Crystal  Space group  System  Functional  N-site substitutional solution enthalpy of Se [eV]  E_sol(Se_N) at the solubility limit [eV]  Change in supercell volume on replacing one nitrogen atom with selenium [Å3]
ζ-dimanganese nitride  Pbcn  isolated Se solute atom  r2SCAN meta-GGA  1.10  2.95  21.6
orthorhombic Ti2PtN  Cmcm  isolated Se solute atom  r2SCAN meta-GGA  1.61  3.29  16.2